Simulation summary

Task: estimate the DFT-r2SCAN result for Nb2CsO4 (Pmm2, #25).
Answer: maximum local moment m_max 0.09 Bohr magnetons, saturation magnetisation μ_0M_s 0.03 T, magnitude of the spin polarisation P at the Fermi energy 37 % and energy advantage of parallel spin alignment over the best alternative arrangement 13 meV per magnetic atom